DFT results

When a Ga atom (bonded to 4 O; 3.82 Å from the defect) at an O vacancy holding two H (charge +2; as one H on metal and a hydroxyl; the missing O was bonded to 1 In, 1 Ga and 1 Zn; nearest metals Zn at 1.9 Å, In at 2.1 Å, Ga at 2.7 Å, Zn at 3.4 Å and Zn at 3.4 Å) in amorphous InGaZnO4 of low density (5.53 g/cm³) is calculated with HSE06 on r2SCAN geometries (remark: such values missed their lab check; a learned potential made the glass), the ⁷¹Ga quadrupole coupling C_Q (eQV_zz/h) is 18.9 MHz.

When a polar o-phase (Pca21) HfO2 (011) film with 8 layers of metal ions and vacuum on both sides (polarization along c, 1 NH2⁻ adsorbed on the positive surface and 1 H⁺ on the negative surface per 37 Å² cell) is calculated with r2SCAN+rVV10 (remark: not checked against measurements), the surface energy σ (mean of both faces, relative to the crystal and free NH3 at 0 K) is 1.6 J/m2, the ΔE vs. bulk m-phase (P21/c) and free NH3 at 0 K is 511.3 meV per cation and the relative energy of the parent bulk polymorph, referenced to bulk monoclinic P21/c is 44.8 meV per cation.

When SiF(CH3)3(ads) → SiF(CH3)2(ads) + CH3(ads) on Ru(0001) is calculated with optB88-vdW//rev-vdW-DF2 (remark: not checked against measurements), the reaction energy with each species adsorbed separately is -0.58 eV.

We ran transition-state theory on rev-vdW-DF2//r2SCAN+rVV10 on 1-hexyne adsorbed on amorphous SiO2 with 4.1 OH per nm² (1.45 nm² cell, gas at 10 Pa) (remark: not checked against measurements; one patch of a glass that a learned potential made; the slab has a lower form) and found that its log10 of the equilibrium fractional coverage by the intact molecule at 250 °C, ignoring reactions is -5.4.